[PBEsol] ThCr2Si2-type BaRu₂As₂ (101), film 3.9 angstroms in thickness: E_surf = 1.4 J/m²
[r2SCAN] V-Ru compound V₇Ru [I4/mmm], (100) slab, film 10.5 angstroms in thickness: DOS near E_F (about ±0.2 eV) = 1.098 states/eV per atom
[PET-OMat-S (machine-learned potential)] La₂RhCo₃As₄ (lanthanum rhodium cobalt arsenide) [P4̄m2]: C44 = 68.80 GPa, ν_VRH = 0.295
[HSE12s] Y-Sc compound Y₃Sc₂, (001) slab, ~8 Å thick ({11-21} of the parent hexagonal lattice): DOS near E_F (about ±0.2 eV) = 1.516 states/eV per atom
[GAM] HgZn3Te4 [Pm], neutral Te vacancy (site 3 of 4), 32-atom cell: computed max. energy gap near E_F = 0.997 eV, computed ε(lowest unoccupied) − ε(highest occupied) = 0.997 eV
[HSE06] Y₂Hf₂N₃ (yttrium hafnium nitride) [C2/m], (001) slab, film 16.4 angstroms in thickness: computed band gap E_g = 0.0 eV
[optB86b-vdW] In₅AlAs₂Sb₄ [P1], As_Sb⁰ center (site 4 of 4), relative to the pure elements, supercell of 36 atoms (remark: doubtful: it includes the strain energy of another functional's geometry): E_f = -0.3 eV
[HSE06] Ru-Rh compound RuRh₄ [R3̄m], (101̄1) slab, film 4.6 angstroms in thickness (remark: doubtful: it includes the strain energy of another functional's geometry): E_surf = 2.7 J/m²